DFT results

Q: What does PBEsol give for L12 TaIr$_{3}$(311) surface [Pm$\bar{3}$m, no. 221] (7.0 Å film)?
A: The density of states within about 0.2 eV of the Fermi level is 0.949 states/eV per atom.

Task: estimate the SCAN+rVV10 result for neutral C at an interstitial site in Zr$_{2}$Ru$_{3}$In [P4/mmm, no. 123] (24-atom cell).
Answer: density of states within about 0.4 eV of the Fermi level 0.331 states/eV per atom